DFT results

the transition state in the aqueous cleavage of the Ga-O bond of [Ga(OH)3-OSi(OH)3]⁻ (a cluster model of a silicate of Ga) by water, 3 further explicit waters, in pure water, hydrolysis; at this point: Ga-O breaks / B3LYP-D4/C-PCM / gallium–oxygen separation along the bond to the leaving group: 2.658 Å / absolute value of the imaginary frequency: 99 cm⁻¹
second intermediate in the aqueous cleavage of the Ga-O bond of Ga(OH)2(H2O)-OSi(OH)3 (a cluster model of a silicate of Ga) by HF2⁻, 3 further explicit waters, etchant at 1 mol/L, a path on which the metal first binds the new group; at this point: with the bond whole and a new group other than water on the metal / B3LYP-D4/C-PCM / gallium–oxygen separation along the bond to the leaving group: 1.886 Å
gaseous Ga(OMe) / PBE0-D3(BJ) / central-atom-to-ligand Ga-O distance: 1.787 Å / q_IAO of the central Ga: 0.44 e / Bader partial charge on the Ga centre: 0.69 e
intermediate in the aqueous cleavage of the Ga-O bond of Ga(OH)2(H2O)-OIn(OH)2(H2O) (a cluster model of an oxide of In, Ga, Zn or Sn, such as IGZO or ITO) by HCl, 3 further explicit waters, etchant at 1 mol/L, its parts already together, a path on which the metal first binds the new group; at this point: with the bond whole and a new group other than water on the metal / B3LYP-D4/C-PCM / gallium–oxygen separation along the bond to the leaving group: 1.887 Å / Ga–Cl distance to the incoming group: 2.224 Å / bond angle between the newly attached and departing groups: 107 degrees
the intermediate in the aqueous cleavage of the Ga-O bond of Ga(OH)2(H2O)-OZn(OH)(H2O)2 (a cluster model of an oxide of In, Ga, Zn or Sn, such as IGZO or ITO) by F⁻, 3 further explicit waters, etchant at 1 mol/L, a path on which the metal first binds the new group; at this point: with the bond whole and a new group other than water on the metal / B3LYP-D4/C-PCM / gallium–oxygen separation along the bond to the leaving group: 1.909 Å / Ga–F distance to the incoming group: 1.950 Å / bond angle between the newly attached and departing groups: 90 degrees
aqueous-phase Ga(OH)₂(H₂O)-OIn(OH)₂(H₂O), before any attack on the bond shown by the dash, its lowest tautomer has a proton moved / B3LYP-D4/C-PCM / gallium–oxygen separation along the bond to the leaving group: 1.930 Å
gaseous Ga(OiPr), name: isopropoxogallium / ωB97X-D3(BJ) / r(Ga-O): 1.798 Å
transition state 2 for aqueous-phase rupture of the Ga–O bond by F⁻ in a GaF₂(H₂O)-OGa(OH)₂(H₂O) cluster representing Ga₂O₃, 3 further explicit waters, etchant at 1 mol/L, a path on which the metal first binds the new group; at this point: Ga-O breaks / B3LYP-D4/C-PCM / gallium–oxygen separation along the bond to the leaving group: 2.913 Å / absolute value of the imaginary frequency: 85 cm⁻¹
the first transition state in the aqueous cleavage of the Ga-O bond of Ga(OH)2(H2O)-OSn(OH)3 (a cluster model of an oxide of In, Ga, Zn or Sn, such as IGZO or ITO) by HCl, 3 further explicit waters, etchant at 1 mol/L, its parts already together, a path on which the metal first binds the new group; at this point: Ga-Cl forms and H transfer / B3LYP-D4/C-PCM / gallium–oxygen separation along the bond to the leaving group: 1.925 Å / absolute value of the imaginary frequency: 670 cm⁻¹ / gallium–chlorine separation along the forming bond: 3.437 Å / angle θ between the incipient bond and the bond to the leaving group (LG): 62 degrees
gaseous GaOI, name: iodooxogallium / ωB97X-D3(BJ) / r(Ga-O): 1.643 Å / r(Ga-I): 2.393 Å / angle I-Ga-O: 180 degrees
gaseous GaOCl, name: chlorooxogallium / ωB97X-D3(BJ) / r(Ga-O): 1.641 Å / r(Ga-Cl): 2.075 Å / angle Cl-Ga-O: 180 degrees
intermediate in the aqueous cleavage of the Ga-O bond of Ga(OH)2(H2O)-OZn(OH)(H2O)2 (a cluster model of an oxide of In, Ga, Zn or Sn, such as IGZO or ITO) by HF2⁻, 3 further explicit waters, etchant at 1 mol/L, a path on which the metal first binds the new group; at this point: with the bond whole and a new group other than water on the metal / B3LYP-D4/C-PCM / gallium–oxygen separation along the bond to the leaving group: 1.875 Å / Ga–F distance to the incoming group: 1.829 Å / bond angle between the newly attached and departing groups: 107 degrees
gaseous Ga(OMe)3⁻, doublet, anion of: trimethoxogallium / ωB97X-D3(BJ) / Ga–O distance (center to ligand): 1.872 Å / smallest O–Ga–O bond angle: 106 degrees / largest angle subtended at Ga by two O atoms: 107 degrees
gaseous GaO⁺, triplet, cation of: gallium monoxide / ωB97X-D3(BJ) / r(Ga-O): 1.865 Å
gaseous [Ga(OH)]2 / PBE0-D3(BJ) / central-atom-to-ligand Ga-O distance: 2.016 Å / q_IAO of the central Ga: 0.41 e / Bader partial charge on the Ga centre: 0.72 e / M–M distance, where M is the central atom: 3.232 Å
the second intermediate in the aqueous cleavage of the Ga-O bond of Ga(OH)2(H2O)-OIn(OH)2(H2O) (a cluster model of an oxide of In, Ga, Zn or Sn, such as IGZO or ITO) by HF with H3O⁺, 3 further explicit waters, etchant at 1 mol/L, its parts already together, a path on which the metal first binds the new group; at this point: with the bond whole and a new group other than water on the metal / B3LYP-D4/C-PCM / gallium–oxygen separation along the bond to the leaving group: 2.268 Å / Ga–F distance to the incoming group: 1.867 Å / bond angle between the newly attached and departing groups: 174 degrees
second transition state in the aqueous cleavage of the Ga-O bond of Ga(OH)2(H2O)-OGa(OH)2(H2O) (a cluster model of Ga2O3) by two HF, 3 further explicit waters, etchant at 1 mol/L, its parts already together, a path on which the metal first binds the new group; at this point: Ga-F forms / B3LYP-D4/C-PCM / gallium–oxygen separation along the bond to the leaving group: 1.957 Å / absolute value of the imaginary frequency: 114 cm⁻¹ / gallium–fluorine separation along the forming bond: 2.716 Å / angle θ between the incipient bond and the bond to the leaving group (LG): 89 degrees
transition state 2 for aqueous-phase rupture of the Ga–O bond by F⁻ in a Ga(OH)F(H₂O)-OGa(OH)₂(H₂O) cluster representing Ga₂O₃, 3 further explicit waters, etchant at 1 mol/L, a path on which the metal first binds the new group; at this point: Ga-O breaks / B3LYP-D4/C-PCM / gallium–oxygen separation along the bond to the leaving group: 2.748 Å / absolute value of the imaginary frequency: 49 cm⁻¹